DFT results

α-quartz SiO2(0001) with 9.7 geminal silanols per nm², ordered monolayer of the aminosilane C15H36N2Si (O-H* + R-SiMe2(NMe2) → O-SiMe2R* + HNMe2, R = 11-aminoundecyl); BEEF-vdW on rev-vdW-DF2 geometries (remark: this kind of calculation missed its lab check); packing density with the lowest energy per molecule (out of 1.95, 2.44 and 3.25): 1.95 molecules/nm²
clean Mo(110), ordered monolayer of the carboxylic acid C7H5F9O2 (R-COOH → RCOO* + ½ H2, R = 1H,1H,2H,2H-perfluorohexyl); BEEF-vdW on rev-vdW-DF2 geometries (remark: this kind of calculation missed its lab check; at one density or more, a carboxylate has bent over, and binds through its carbon too); packing density with the lowest energy per molecule (out of 2.38, 2.86 and 3.58): 2.38 molecules/nm²